compound  space group  case  functional  result
Na2CdSi  F-43m  -  MACE-MPA-0 (machine-learned potential)  average volume per atom 20.7 A^3/atom
chalcopyrite AgInSe$_{2}$  -  (110)-oriented surface, 6.6 Å thick film  GGA-PBE  valence band maximum below the vacuum level 5.65 eV